Computed values

[r2SCAN meta-GGA] BaPtO3 in Cmcm: bulk modulus K = 154 GPa
[r2SCAN meta-GGA] NiTaF6 in Fm-3m: formation enthalpy = -2.8 eV/atom
[HSE06 hybrid DFT] chalcopyrite AgInSe2, -1.5% uniaxial strain along [110]: softest optical mode frequency at q = 0 (negative if unstable) = 30.44 cm-1
[r2SCAN+SOC] Na3Cu2AuC6 in C2/m: directional harmonic mean hole mass ⟨1/m_h*⟩⁻¹ = 1.388 m0